DFT results

## NiAu2Bi4 [R-3m]
r2SCAN+rVV10 results
electric field gradient Vzz at Ni: -1.21 ×10²¹ V/m²
EFG asymmetry parameter η at the Ni site: 0.00
absolute value of the nuclear quadrupole coupling constant of nickel: 4.73 MHz
highest-frequency Ni NQR line: 2.37 MHz

## Ga2 Ir2 Mg1 [P4/mbm]
r²SCAN results
electric field gradient Vzz at Mg: 3.85 ×10²¹ V/m²
EFG asymmetry parameter η at the Mg site: 0.00
absolute value of the nuclear quadrupole coupling constant of magnesium: 18.5 MHz
highest-frequency Mg NQR line: 5.56 MHz
electric field gradient Vzz at Ga: -5.67 ×10²¹ V/m²
EFG asymmetry parameter η at the Ga site: 0.47

## SrCaIr2Si2 [P4mm]
r²SCAN results
electric field gradient Vzz at Sr: -4.76 ×10²¹ V/m²
EFG asymmetry parameter η at the Sr site: 0.00
absolute value of the nuclear quadrupole coupling constant of strontium: 35.1 MHz
highest-frequency Sr NQR line: 5.85 MHz
electric field gradient Vzz at Ca: -1.07 ×10²¹ V/m²
EFG asymmetry parameter η at the Ca site: 0.00

## Cs4FeSe4 [P42/nmc]
r2SCAN+rVV10 results
electric field gradient Vzz at Se: 19.2 ×10²¹ V/m²
EFG asymmetry parameter η at the Se site: 0.42

## Al1 Cu6 [R-3]
r²SCAN results
electric field gradient Vzz at Cu: 1.43 ×10²¹ V/m²
EFG asymmetry parameter η at the Cu site: 0.70
absolute value of the nuclear quadrupole coupling constant of copper: 7.61 MHz
highest-frequency Cu NQR line: 4.11 MHz
electric field gradient Vzz at Al: -0.20 ×10²¹ V/m²
EFG asymmetry parameter η at the Al site: 0.00

## Ta5 W4 [I4/mmm]
r²SCAN results
electric field gradient Vzz at W: 3.09 ×10²¹ V/m²
EFG asymmetry parameter η at the W site: 0.90

## Mg1 Ru2 Ta1 [P4/mmm]
r²SCAN results
electric field gradient Vzz at Mg: 0.14 ×10²¹ V/m²
EFG asymmetry parameter η at the Mg site: 0.00
absolute value of the nuclear quadrupole coupling constant of magnesium: 0.658 MHz
highest-frequency Mg NQR line: 0.197 MHz
electric field gradient Vzz at Ta: 5.75 ×10²¹ V/m²
EFG asymmetry parameter η at the Ta site: 0.00

## Cl6 In1 Sc1 Sr1 [P-31c]
r2SCAN+rVV10 results
electric field gradient Vzz at Cl: 5.00 ×10²¹ V/m²
EFG asymmetry parameter η at the Cl site: 0.76
absolute value of the nuclear quadrupole coupling constant of chlorine: 9.88 MHz
highest-frequency Cl NQR line: 5.39 MHz

## Li1 Na4 O6 Os1 [C2/m]
r²SCAN results
electric field gradient Vzz at Li: 0.32 ×10²¹ V/m²
EFG asymmetry parameter η at the Li site: 0.19
absolute value of the nuclear quadrupole coupling constant of lithium: 0.312 MHz
highest-frequency Li NQR line: 0.157 MHz

## Rh1 Sn1 Y1 [Pnma]
r²SCAN results
electric field gradient Vzz at Y: -4.18 ×10²¹ V/m²
EFG asymmetry parameter η at the Y site: 0.73
electric field gradient Vzz at Rh: 5.39 ×10²¹ V/m²
EFG asymmetry parameter η at the Rh site: 0.75
electric field gradient Vzz at Sn: 7.82 ×10²¹ V/m²
EFG asymmetry parameter η at the Sn site: 0.27

## B4 Pr1 Rh4 [P42/nmc]
r²SCAN results
electric field gradient Vzz at Rh: -2.89 ×10²¹ V/m²
EFG asymmetry parameter η at the Rh site: 0.71
electric field gradient Vzz at B: -0.40 ×10²¹ V/m²
EFG asymmetry parameter η at the B site: 0.43
absolute value of the nuclear quadrupole coupling constant of boron: 0.392 MHz
highest-frequency B NQR line: 0.202 MHz

## Cr3 In1 Mg2 S8 [R-3m]
r²SCAN results
electric field gradient Vzz at Mg: -0.144 ×10²¹ V/m²
EFG asymmetry parameter η at the Mg site: 0.00
absolute value of the nuclear quadrupole coupling constant of magnesium: 0.695 MHz
highest-frequency Mg NQR line: 0.208 MHz
electric field gradient Vzz at In: -2.92 ×10²¹ V/m²
EFG asymmetry parameter η at the In site: 0.00